{"formula": "perovskite BaTiO3:Zr (6 Zr_Ti per 8 f.u.)", "case": "one quasi-random cell, stress-free", "xc": "r²SCAN+rVV10", "remark": "not checked against measurements", "energy with respect to 0.25 BaTiO3 + 0.75 BaZrO3 in their perovskite phases [meV per formula unit]": 29.8}